First-principles data

Q: What does r2SCAN+rVV10 give for initially bare Pt(111), after adsorbing 15.0 Cl per nm² (0.80 nm² cell) (remark: a rebuilt layer, which a real surface needn't reach; from a provisional projection; r2SCAN+rVV10's magnetism here may be an artefact)?
A: The back-bond strength as mean ICOHP before modification, Pt–Pt bonds that stay intact at surface Pt bonding to 1 added Cl is -1.07 eV and the average back-bond ICOHP to Pt after surface modification (unbroken bonds, surface Pt with 1 added Cl) is -1.06 eV.